DFT results

Compound; Symmetry; System; Functional; Remark; Result; measured
zinc blende ZnTe; -; Bi_Te center, 1 in 16; LAK; -; "calculated maximum bandgap in the neighbourhood of the Fermi energy 1.546 eV; calculated energy of the lowest unoccupied state relative to the highest occupied state 0.000 eV"; undoped ZnTe (F-43m): band gap = 2.26 eV (bulk)
NaSnSb; P6₃mc; -; PET-OMAD-S (machine-learned potential); -; average volume per atom 31.0 A^3/atom; -
HgMnO3; Pm-3m; neutral Hg-on-Mn antisite, 40-atom cell, from the pure elements; GGA-PBE; doubtful; E_f 8.04 eV; -
CaPd₃O₄; Pm-3n; neutral V_O center, 32-atom cell, from the pure elements; r²SCAN; -; E_f 3.41 eV; -
TiNbO₄; Pnc2; -; GGA-PBEsol; -; total magnetic moment per atom 0.16 μB/atom; -
Ag2ClBr; R-3m; (11-20) surface, 4.1 Å film; HSE06@PBE; -; CBM depth below vacuum 3.46 eV; -
Hf₂Au (1 1 0); I4/mmm; 11.3 Å film; r²SCAN; -; γ_surf 2.10 J/m2; -
chalcopyrite AgAlSe₂ (1 1 0); I-42d; 10.4 Å film; DFT-LDA; -; ionisation energy 5.99 eV; -